Within r2SCAN meta-GGA, the rubidium sodium plutonium oxide Rb2NaPuO4 in P2/m is found to have a net magnetization of 0.00 μ_B/atom.

intermetallic Sc2Pd2Al3 in C2/m was studied in r2SCAN meta-GGA, where its product of resistivity and electron mean free path along the least favourable axis equals 26.0 ×10⁻¹⁶ Ω m².

Li4O(CO3) in Cm was studied in r²SCAN + spin-orbit coupling, where its magnitude of the valence-band spin splitting equals 0.00 meV and its spin splitting ΔCB equals 0.00 meV.

Within r²SCAN+rVV10 shifted to the HSE06 gap, AsPS3 in Ima2 is found to have a RI (long-wavelength limit) of 2.37, an ion-clamped dielectric constant of 5.64, an index of refraction n for 589 nm light of 2.55, a birefringence in the long-wavelength limit of 0.255, a birefringence Δn at 589 nm of 0.260 and a direct-transition absorption onset at α = 1 × 10⁴ cm⁻¹ of 2.78 eV.

Within r2SCAN meta-GGA, LaMg4Ru in Pmma is found to have a product of resistivity and electron mean free path along the least favourable axis of 27.7 ×10⁻¹⁶ Ω m².

intermetallic Ni9CuGa2 in P4/mmm was studied in r2SCAN meta-GGA, where its DOS at the Fermi level equals 0.68 per eV per atom.

Ag7SbTe6 in R3 was studied in r²SCAN+rVV10, where its bulk modulus equals 41 GPa.

Within r²SCAN+rVV10, intermetallic LaPdBi2 in P4/nmm is found to have a reflectivity (450 nm) of 45 %, a reflectivity (550 nm) of 47 %, a reflectivity (633 nm) of 45 % and a reflectivity (650 nm) of 45 %.

BaNi2Ge in R-3m was studied in r2SCAN meta-GGA, where its cell volume per atom equals 20.5 Å³/atom.

Within r2SCAN meta-GGA, intermetallic Y2Ni2Cu3 in C2/m is found to have a per-atom electron population of the occupied Y(4d) states of 2.3, an yttrium 4d band centre (filled states only, Fermi level at zero) of -2.47 eV, a per-atom electron population of the occupied Ni(3d) states of 8.9, a nickel 3d band centre (filled states only, Fermi level at zero) of -1.60 eV, a per-atom electron population of the occupied Cu(3d) states of 9.7 and a copper 3d band centre (filled states only, Fermi level at zero) of -3.30 eV.

the chromium selenide Cr7Se8 in C2/m was studied in HSE06 hybrid DFT, where its theoretical band gap in one spin channel equals 2.50 eV.

Within r2SCAN meta-GGA, Ta4VGe3 in I4/mcm is found to have a shortest Ge–Ge bond length of 2.50 Å, a shortest V–V bond length of 2.50 Å, a NN V–Ge separation of 2.59 Å and a NN Ta–Ge separation of 2.67 Å.